Simulation summary

At the r2SCAN+rVV10 level, C15H18N2O2 [P1] shows a CBM effective mass of 8.10 m₀. According to r2SCAN+U, monoclinic barium vanadium oxide (Ba2VO4) [P21/c] has a mean atoms-in-molecules (AIM) charge on Ba of 1.58 e, a mean atoms-in-molecules (AIM) charge on V of 2.02 e and a mean atoms-in-molecules (AIM) charge on O of -1.30 e. At the DFT-r2SCAN level, orthorhombic protactinium beryllium boride (Pa2BeB10) [Pbam] shows a mean imaginary dielectric constant ε₂ due to interband transitions at wavelengths of 800 to 2500 nm of 29. At the r2SCAN+rVV10 level, triclinic C14H12F2N6O2S [P-1] shows a CBM effective mass of 7.80 m₀. According to DFT-r2SCAN, monoclinic lanthanum rhodium silicide (La2Rh2Si) [C2/c] has a shortest Rh–Si bond length of 2.49 Å and a shortest La–Rh bond length of 2.97 Å. At the DFT-r2SCAN level, monoclinic potassium metavanadate (KVO3) [P21/m] shows a density-of-states mass of conduction electrons of 12 m₀, an effective DOS N_c (T = 300 K) of 1e+21 per cm³, a splitting between the lowest and second-lowest conduction bands of 0.24 eV, a m_h of 3.2 m₀, a hole DOS effective mass of 6.9 m₀ and an effective DOS N_v (T = 300 K) of 4.6e+20 per cm³. According to DFT-r2SCAN, cubic Cs2Ba2(CO3)3 [I213] has a r2SCAN gap without SOC of 5.15 eV. At the r2SCAN shifted to the HSE06 gap level, hexagonal Na3Ba2B6O12F [P63/m] shows a refractive index perpendicular to the c axis at 589 nm of 1.63 and an index of refraction along c at a wavelength of 589 nm of 1.55. According to r2SCAN+rVV10, monoclinic barium rhodium antimonide (BaRhSb) [P21/c] has a Drude plasma frequency of 1.55 eV, a Fermi-surface rms average of v_F of 3.10 ×10⁵ m/s, a ρ_0 × λ of 67.7 ×10⁻¹⁶ Ω m², a ħω_p,min of 1.34 eV, a max. plasma freq. of 1.65 eV and a ρ × λ (best axis) of 57.2 ×10⁻¹⁶ Ω m². According to DFT-r2SCAN, tetragonal Hf-Ni-Al compound Hf4Ni3Al16 [P4/mmm] has an ε″ (interband, 3 eV) of 17 and an ε″ (interband, 5 eV) of 11. According to DFT-r2SCAN, orthorhombic tantalum tungsten silicide (Ta2WSi6) [C222] has a density of states at the Fermi level of 0.25 per eV per atom. At the DFT-r2SCAN level, CaLaRu2Si2 [P4mm] shows a magnitude of C_Q(La) of 27.6 MHz, a La NQR frequency ν_NQR (highest line) of 5.92 MHz, an electric field gradient (EFG) V_zz at ruthenium nuclei of 7.09 ×10²¹ V/m², a quadrupole asymmetry parameter for ruthenium of 0.35, a magnitude of C_Q(Ru) of 78.8 MHz and a Ru NQR frequency ν_NQR (highest line) of 23.1 MHz. According to DFT-r2SCAN, Sc4Co3Zn [P4/mmm] has an electric field gradient (EFG) V_zz at scandium nuclei of 0.36 ×10²¹ V/m², a quadrupole asymmetry parameter for scandium of 0.67, a magnitude of C_Q(Sc) of 1.92 MHz, a Sc NQR frequency ν_NQR (highest line) of 0.392 MHz, an electric field gradient (EFG) V_zz at zinc nuclei of -0.05 ×10²¹ V/m² and a quadrupole asymmetry parameter for zinc of 0.00. At the DFT-r2SCAN level, hexagonal Zr-Ni-Al compound Zr6NiAl2 [P-62m] shows a ρλ along the worst axis of 24.2 ×10⁻¹⁶ Ω m². According to DFT-r2SCAN, orthorhombic lanthanum nickel rhodium germanide (La3Ni2Rh2Ge4) [Immm] has a mean La Bader volume of 21.6 Å3, a mean Rh Bader volume of 18.8 Å3, a mean Ni Bader volume of 18.2 Å3 and a mean Ge Bader volume of 20.0 Å3. At the r2SCAN+rVV10 level, monoclinic Y4GeSbTe2 [P2/m] shows an elastic constant C46 of 19.2 GPa.